a shorted capacitor of polar (Pca21) Hf0.5Zr0.5O2 (001) between RuAl(110) electrodes, 8 cation planes thick, ordered alloy, CsCl-type RuAl strained to fit the film, abrupt single-domain model, polarization counted from cubic fluorite, with 1/2 O removed and 1/2 N added for each outermost cation at its top interface, polarized toward the top interface, at the interface that the polarization points away from by r2SCAN+rVV10 (remark: not checked against measurements) → areal density of Zr(film)–Ru(electrode) contacts 6.3 per nm², minimum distance between Zr in the film and Ru in the electrode 2.72 Å, mean contact distance d(Zr_film–Ru_electrode) 3.26 Å, areal density of Hf(film)–Ru(electrode) contacts 6.3 per nm², minimum distance between Hf in the film and Ru in the electrode 2.77 Å, mean contact distance d(Hf_film–Ru_electrode) 3.32 Å